Simulation summary

Ta5Al3C (No. 193) by r²SCAN => tantalum 5d occupation number per atom 4.0, occupied Ta 5d band center relative to the Fermi level -2.65 eV, aluminum 3p occupation number per atom 2.4, occupied Al 3p band center relative to the Fermi level -3.04 eV, carbon 2p occupation number per atom 3.2, occupied C 2p band center relative to the Fermi level -4.67 eV
Sc3InAl2 (No. 123) by r²SCAN => aluminum 3p occupation number per atom 2.5, occupied Al 3p band center relative to the Fermi level -2.47 eV
Ba3Th2HfAs6 (No. 12) by r2SCAN+rVV10 => arsenic 4s occupation number per atom 1.6, As 4s-band center vs. VBM (occupied states) -9.63 eV, arsenic 4p occupation number per atom 4.2, As 4p-band center vs. VBM (occupied states) -1.68 eV
Ca2Pd5Ga4 (No. 69) by r²SCAN => palladium 4d occupation number per atom 9.3, occupied Pd 4d band center relative to the Fermi level -3.47 eV, gallium 4s occupation number per atom 1.3, occupied Ga 4s band center relative to the Fermi level -6.72 eV, gallium 4p occupation number per atom 2.3, occupied Ga 4p band center relative to the Fermi level -3.08 eV
PtCrRhO6 (P-31c) by r²SCAN => platinum 5d occupation number per atom 7.5, occupied Pt 5d band center relative to the Fermi level -4.75 eV, chromium 3d occupation number per atom 4.0, occupied Cr 3d band center relative to the Fermi level -3.22 eV, rhodium 4d occupation number per atom 7.0, occupied Rh 4d band center relative to the Fermi level -3.49 eV
ordered Pd2Sb0.5As0.5 (No. 36) by r²SCAN => arsenic 4s occupation number per atom 1.7, occupied As 4s band center relative to the Fermi level -11.50 eV, arsenic 4p occupation number per atom 3.4, occupied As 4p band center relative to the Fermi level -4.28 eV
ScRh6In5 (No. 65) by r²SCAN => scandium 3d occupation number per atom 1.7, occupied Sc 3d band center relative to the Fermi level -2.84 eV, rhodium 4d occupation number per atom 8.5, occupied Rh 4d band center relative to the Fermi level -2.61 eV, indium 5s occupation number per atom 1.0, occupied In 5s band center relative to the Fermi level -6.96 eV
MgZnGeO4 (No. 74) by r²SCAN => oxygen 2p occupation number per atom 5.2, O 2p-band center vs. VBM (occupied states) -2.84 eV
Sr2Au3Zn5 (No. 115) by r²SCAN => gold 5d occupation number per atom 9.8, occupied Au 5d band center relative to the Fermi level -4.67 eV, zinc 3d occupation number per atom 10, occupied Zn 3d band center relative to the Fermi level -7.41 eV
BaRh2Si2 (No. 139) by r²SCAN => barium 5p occupation number per atom 6.0, occupied Ba 5p band center relative to the Fermi level -13.75 eV, rhodium 4d occupation number per atom 8.4, occupied Rh 4d band center relative to the Fermi level -3.41 eV, silicon 3p occupation number per atom 2.9, occupied Si 3p band center relative to the Fermi level -3.39 eV
Ti3NbRh2 (No. 123) by r²SCAN => titanium 3d occupation number per atom 2.8, occupied Ti 3d band center relative to the Fermi level -2.15 eV, niobium 4d occupation number per atom 4.5, occupied Nb 4d band center relative to the Fermi level -1.74 eV, rhodium 4d occupation number per atom 8.3, occupied Rh 4d band center relative to the Fermi level -3.45 eV
MoNiAs2 (No. 194) by r²SCAN => molybdenum 4d occupation number per atom 5.4, occupied Mo 4d band center relative to the Fermi level -3.08 eV, nickel 3d occupation number per atom 8.8, occupied Ni 3d band center relative to the Fermi level -2.69 eV, arsenic 4s occupation number per atom 1.6, occupied As 4s band center relative to the Fermi level -12.24 eV